a-InGaZnO (In:Ga:Zn = 3:2:1), O atom (bonded to 3 In and 1 Zn; 3.59 Å from the defect) at an O vacancy holding one H (charge -1; as H on metal; the missing O was bonded to 1 In, 2 Ga and 1 Zn; nearest metals Ga at 1.8 Å, In at 1.9 Å, Ga at 2.3 Å, Zn at 2.3 Å and Ga at 3.5 Å) / DFT-r2SCAN (remark: such values missed their lab check; a learned potential made the glass; metals trap two of the electrons, and in HSE06 such forms are almost never as stable as charge +1) / ¹⁷O quadrupole coupling C_Q (eQV_zz/h) 2.43 MHz / EFG asymmetry parameter η 0.48
an extra La atom in amorphous CaMgSi2O6, charge +1, Fermi level at mid-gap, mean over cells' lowest sites / DFT-r2SCAN (remark: not checked against measurements; a learned potential made the glass) / solution energy with bulk lanthanum as the reference state -2.72 eV / solution energy relative to a free La atom -6.65 eV
monoclinic Ga2O3, N–Ti complex (N_{O}–Ti_{Ga}), charge 0, on the O site with 3 Ga at 1.84 to 1.94 Å and the Ga site with 6 O at 1.94 to 2.07 Å, atom: Ga with 1 N at 1.85 Å and 3 O at 1.85 to 1.88 Å, 1.9 Å from the defect / HSE06 ΔSCF on r2SCAN geometries (remark: such values missed their lab check, which had only other elements) / Ga 2p binding energy shift with respect to the corresponding site in the pristine bulk -0.41 eV / Ga 2p core-level binding energy shift relative to the average over Ga sites in the perfect crystal -0.36 eV
gaseous α-terpinene, name: 1-isopropyl-4-methyl-1,3-cyclohexadiene / binary-encounter-Bethe (BEB) theory on G0W0 levels//ωB97X-D3(BJ) (remark: not checked against measurements) / Maxwellian electron-impact ionization rate coefficient at Te = 2 eV 8.7e-16 m³/s / Maxwellian electron-impact ionization rate coefficient at Te = 3 eV 6.1e-15 m³/s / Maxwellian electron-impact ionization rate coefficient at Te = 5 eV 3.8e-14 m³/s / Maxwellian electron-impact ionization rate coefficient at Te = 10 eV 1.9e-13 m³/s
amorphous Ga-Zn oxide (Ga:Zn = 1:2), O atom (bonded to 3 Ga at 1.87 to 1.91 Å), defect-free, quenched sample 3 / r2SCAN with semicore states (remark: such values missed their lab check; a learned potential made the glass) / ¹⁷O quadrupole coupling C_Q (eQV_zz/h) 5.86 MHz
single Ni adatom on bare CoSi2(111), ending in a Si-Co-Si trilayer / RPBE (remark: the same calculation in r2SCAN+rVV10 missed its lab check on metal adatoms) / E_ads (vs. isolated atom, negative = bound) -5.018 eV
AuAl2 (space group Fm-3m, #225), fluorite-type structure, in shear on (001) along [110], other stresses relaxed / DFT-r2SCAN (remark: past the first instability in r2SCAN) / min. Al-Al distance at max. stress (neighbors defined at zero strain) 2.78 Å / maximum Al-Al distance at maximum stress among pairs that are neighbors at zero strain 3.36 Å / min. Au-Al distance at max. stress (neighbors defined at zero strain) 2.52 Å / maximum Au–Al bond length at peak stress (bonds as defined in the unstrained crystal) 2.78 Å
HCHO* → HCO* + H* on Ir(100) / RPBE//rev-vdW-DF2 (remark: not checked against measurements) / reaction energy with each species adsorbed separately -0.74 eV